Computed values

Q: What does r²SCAN with spin-orbit coupling give for Bi<sub>4</sub>As<sub>2</sub>Se<sub>3</sub> (space group #164)?
A: The inversion energy by r2SCAN (negative if inverted) is -0.34 eV.